First-principles data

Task: estimate the r2SCAN+rVV10 result for Be₃Hg₂Si₅As₁₀ (#82).
Answer: shear modulus 50 GPa and modulus of elasticity 123 GPa

Q: What does r2SCAN+rVV10 give for Ta₈Nb₈InSe₆S (#8)?
A: The shear modulus is 62 GPa and the modulus of elasticity is 155 GPa.

Task: estimate the r2SCAN+rVV10 result for Hf6C5As2 (P-3m1).
Answer: shear modulus 136 GPa and modulus of elasticity 333 GPa

Task: estimate the r2SCAN+U result for Gd₇Cu₁₆MgO₃₂ (#1).
Answer: shear modulus 65 GPa and modulus of elasticity 172 GPa

Task: estimate the r2SCAN+rVV10 result for Pt₃Te₂ (#155).
Answer: shear modulus 39 GPa and modulus of elasticity 106 GPa

Task: estimate the r2SCAN+rVV10 result for BaRhIn (#14).
Answer: shear modulus 13 GPa and modulus of elasticity 35 GPa

Q: What does r2SCAN give for Lu₂Co₃Ga (#194)?
A: The shear modulus is 50 GPa and the modulus of elasticity is 132 GPa.

Q: What does r2SCAN+rVV10 give for CuIn₂Al₂F₁₅ (#2)?
A: The shear modulus is 42 GPa and the modulus of elasticity is 96 GPa.

Task: estimate the r2SCAN+rVV10 result for Hg₆GeS₈ (#111).
Answer: shear modulus 14 GPa and modulus of elasticity 38 GPa

Q: What does r2SCAN give for LiHg₂GaS₄ (#31)?
A: The shear modulus is 18 GPa and the modulus of elasticity is 49 GPa.

Q: What does r2SCAN give for Ti₉Fe₄Ir₃Bi₂ (#99)?
A: The shear modulus is 52 GPa and the modulus of elasticity is 135 GPa.

Task: estimate the r2SCAN+rVV10 result for La₆Ge₆V₅S₂₂ (#2).
Answer: shear modulus 27 GPa and modulus of elasticity 70 GPa

Q: What does r2SCAN give for Ba4Te3 (R-3m)?
A: The shear modulus is 11 GPa and the modulus of elasticity is 28 GPa.

Q: What does r2SCAN+rVV10 give for NaCa₃MgOs₂Si₂ (#129)?
A: The shear modulus is 26 GPa and the modulus of elasticity is 62 GPa.

Q: What does PBEsol give for zirconium silicon sulfide (ZrSiS) (#129)?
A: The shear modulus is 96 GPa and the modulus of elasticity is 235 GPa.

Q: What does r2SCAN give for orthorhombic silver selenide?
A: The shear modulus is 14 GPa and the modulus of elasticity is 39 GPa.

Q: What does r2SCAN+rVV10 give for MAX-phase niobium germanium carbide?
A: The shear modulus is 110 GPa and the modulus of elasticity is 282 GPa.

Task: estimate the r2SCAN result for Ca2MnAl2GeSi2 (P3m1).
Answer: shear modulus 35 GPa and modulus of elasticity 88 GPa

Q: What does r2SCAN give for SnIrI₅ (#4)?
A: The shear modulus is 5 GPa and the modulus of elasticity is 11 GPa.

Task: estimate the r2SCAN result for TaZn₂Ga (#139).
Answer: shear modulus 46 GPa and modulus of elasticity 124 GPa

Q: What does r2SCAN give for rock-salt ErSb (Fm-3m)?
A: The shear modulus is 43 GPa and the modulus of elasticity is 106 GPa.

Task: estimate the r2SCAN result for ScZrCo2Si2 (P-62m).
Answer: shear modulus 92 GPa and modulus of elasticity 226 GPa

Task: estimate the r2SCAN+rVV10 result for MgBe₂Te₂Se (#156).
Answer: shear modulus 29 GPa and modulus of elasticity 73 GPa

Q: What does r2SCAN give for W3MoC4 (P-6m2)?
A: The shear modulus is 282 GPa and the modulus of elasticity is 683 GPa.